Calculated properties

Within PBEsol+D3, a 2D form of As$_{2}$Br$_{2}$ClI$_{3}$ (remark: doubtful) is found to have an ionisation energy of 6.10 eV. A 2D form of W$_{2}$S$_{3}$Se (+0.5% uniaxial strain along a shortest lattice vector) was studied in PW91 (remark: doubtful), where its ionisation energy equals 5.45 eV. Within AM05, a 2D form of WMo$_{2}$Re$_{2}$S$_{10}$ (tungsten molybdenum rhenium sulfide) (+1.2% biaxial strain in its plane) is found to have an ionisation energy of 4.73 eV. A 2D form of WMoS$_{4}$ (tungsten molybdenum sulfide) (+0.75% biaxial strain in its plane) was studied in TPSS, where its ionisation energy equals 5.82 eV. Within DFT (LDA), a 2D form of PbCl$_{2}$ (lead chloride) is found to have an ionisation energy of 7.33 eV. Within r2SCAN+rVV10, a 2D form of Mg$_{2}$SnBr$_{6}$ (magnesium tin bromide) (-1.6% biaxial strain in its plane) is found to have an ionisation energy of 6.33 eV. A sheet of Hf3ZrSe8 (+6% uniaxial strain along a shortest lattice vector, other dimensions held) was studied in DFT-PBE, where its ionisation energy equals 5.70 eV. Within PBE0@PBE, a 2D form of As$_{4}$Se$_{3}$S$_{3}$ (remark: doubtful) is found to have an ionisation energy of 6.18 eV. Within PW91, a 2D form of CuAlTe$_{2}$ (copper aluminum telluride) (+6% uniaxial strain in its plane, at right angles to a shortest lattice vector, other dimensions held) is found to have an ionisation energy of 4.55 eV. Within HSE06@PBE, a 2D form of Ga$_{2}$TeSe (remark: doubtful) is found to have an ionisation energy of 5.51 eV. Within RPBE, a sheet of SnSe (remark: doubtful: it relaxed to a cell whose proportions differ from the given one's by over 8%) is found to have an ionisation energy of 4.52 eV. Within BLYP+SOC, a 2D form of SnSSe (remark: doubtful) is found to have an ionisation energy of 5.59 eV.